First-principles data

| crystal | system | theory | remark | result |
|---|---|---|---|---|
| ring opening of adsorbed cyclo[C(CH3)(NCH3)N(CH3)Si] to SiC(CH3)(NCH3)2* on Ru(10-11) | - | RPBE//rev-vdW-DF2 | not checked against measurements; a pose with a barely broken bond is lower | surface reaction energy ΔE, each adsorbate in its own cell 0.93 eV |
| surface reaction CH3CHO* + O* ⟶ CH2CHO* + OH* on the Mo(110) slab | - | RPBE//rev-vdW-DF2 | not checked against measurements | surface reaction energy ΔE, each adsorbate in its own cell 0.76 eV |
| step Si2H6* + Cl* → SiH3SiH2* + HCl* on Rh(111) with a preadsorbed Cl coverage of 4.0 nm⁻² | simulation cell of 1.01 nm² in the surface plane | optB88-vdW//rev-vdW-DF2 | not checked against measurements; it may split as it lands; an adsorbed state may be short-lived; a bond is so stretched that an adsorbate may be little more than its pieces | surface reaction energy ΔE, each adsorbate in its own cell -1.82 eV |
| amorphous InGaZnO4 surface with an OH density of 6.9 nm⁻² | reaction O-[C3H9Si]* + MoO2Cl2 → O-MoO2Cl* + [C3H9Si]Cl at a full inhibitor layer of (dimethylamino)trimethylsilane (bound by SiMe3(NMe2) + H* → SiC3H9* + C2H7N; 3.4 per nm²), less one molecule per cell,, lateral cell area: 1.16 nm² | optB88-vdW//r2SCAN+rVV10 | not checked against measurements; one patch of a glass that a learned potential made; other bonds change too; the slab has a lower form | reaction energy to the adsorbed products, relative to the separated reactants -0.86 eV; reaction energy from the separated reactants to the separated products -0.27 eV |